Computed values

At the DFT-HSE06 level, rhombohedral ordered Ge0.125Si0.875C (space group R3m) shows a computed lowest direct bandgap of 3.769 eV. At the GLLB-SC level, trigonal GaBN2 (space group P3m1) shows a computed lowest direct bandgap of 4.549 eV.